Calculated properties

Al_5/α-cristobalite SiO2(101), F coverage 4.9 per nm² (lowest-energy geometry found, no chemical reaction with the support) was studied in rev-vdW-DF2 (remark: the same calculation in r2SCAN+rVV10 missed its lab check; rests on an intact structure that is metastable against reacting with the surface; the flat form isn't level), where its −E_form per atom of the adsorbed cluster, relative to isolated adatoms (positive = stable) equals 1.52 eV, its energy required to detach a single atom from the cluster onto the bare surface as an isolated adatom equals 2.32 eV, its energy per metal atom referenced to the bulk phase of the metal equals 1.58 eV, its per-atom atomisation energy of the adsorbed cluster into gas-phase atoms, leaving the clean slab equals 1.77 eV and its energy cost of dividing into two surface-bound clusters with 3 and 2 atoms equals 2.88 eV.

substitutional C on one Si site 1.4 Å below the Si-terminated NiSi2(111) surface (C moves off-site on relaxation) was studied in RPBE on rescaled rev-vdW-DF2 geometries (remark: the same calculation in rev-vdW-DF2 missed its lab check on pure metals; metastable, as a structure with a displaced host atom lies lower; reference state: a whole plane shifted sideways, so it may depend on the slab's size), where its ΔE_seg (this site minus the equivalent site at 4.6 Å depth) equals -0.25 eV.

Within HSE06 on r²SCAN geometries, the nearest metal to an H on metal at an O vacancy holding one H (charge -1; with two electrons trapped on metals) in amorphous oxide of In and Ga in the atomic ratio 1:5 (remark: such values missed their lab check; a learned potential made the glass; some sites include a lasting rearrangement of the glass; most sites are probably less stable than at charge +1) is found to have a mean absolute ⁷¹Ga NQCC (C_Q) across 6 sites where that atom is Ga of 19.9 MHz, a smallest magnitude of the ⁷¹Ga quadrupole coupling constant C_Q over 6 sites where the metal is Ga of 9.0 MHz, an absolute ⁷¹Ga C_Q (highest of 6 sites where that metal is Ga) of 31.4 MHz and a standard deviation (1σ) of the magnitude of the ⁷¹Ga quadrupolar coupling constant C_Q over 6 sites where that atom is Ga of 7.4 MHz.

Within HSE06 on r²SCAN geometries, As-site S at the 30° Ga-core Shockley partial in gallium monoarsenide [F-43m, no. 216] (Burgers vector 1/6⟨112⟩, line along ⟨110⟩, glide plane (111), core structure: glide set, with its core atoms paired along the line, one defect per 16.0 Å of line) (remark: the same calculation in r2SCAN missed its lab check in Si; includes the potential of a charged line, which depends on the cell) is found to have a binding energy to the dislocation in charge state +1 (positive = attractive) of 0.47 eV.

Within DD-r²SCAN, a technetium substitutional on gallium in InGaZnO4 [P2/m] (cation-ordered cell, minimum-energy defect configuration for every charge state) (remark: not checked against measurements) is found to have a (+2/+1) defect level above the top of the valence band of 2.40 eV, a ∂(ε(+2/+1) − E_VBM)/∂P of -14 meV/GPa and a d[E_C − ε(+2/+1)]/dP of 37 meV/GPa.

Within r²SCAN, an O atom (bonded to 1 Ga and 3 Zn; 3.27 Å from the defect) at an O vacancy (charge 0; the missing O was bonded to 4 Zn; nearest metals Zn at 1.7 Å, Zn at 1.8 Å, Zn at 2.0 Å, Zn at 2.1 Å and Zn at 2.8 Å) in amorphous InGaZnO_x (In/Ga/Zn molar ratio 1/1/4) (remark: such values missed their lab check; a learned potential made the glass) is found to have a ¹⁷O QCC (C_Q) of 2.52 MHz and a η_Q of 0.23.

The removal of one surface atom as AlBr3(g) on initially bare AlN(10-10) surface at HBr coverage of 6.5 nm⁻² (in-plane supercell area: 0.93 nm2) was studied in RPBE//r²SCAN+rVV10 (remark: not checked against measurements; an upper bound), where its E_removal (easiest site found, any ligands from the surface) equals 2.12 eV.

Within LAK + Boltzmann transport, fcc Cu(110) slab with a clean, flat surface (primitive surface unit cell) (remark: the same calculation in r2SCAN missed its lab check) is found to have a drift-momentum loss fraction 1 − p on electron scattering (specular = 0) of 0.110, a resistivity increase due to surface scattering times film thickness, per surface, for thick films, averaged over the direction of current flow of 1.45 μΩ cm nm, a Δρ·d per surface, thick-film limit, I ∥ [1-10] of 0.42 μΩ cm nm, a Δρ·d per surface, thick-film limit, I ∥ [001] of 2.48 μΩ cm nm, a surface diffuseness 1 − p of the unrelaxed structure (0 = fully specular) of 0.113 and a (ρ − ρ_bulk)·d per surface of a thick film in the fully diffuse limit of 13.18 μΩ cm nm.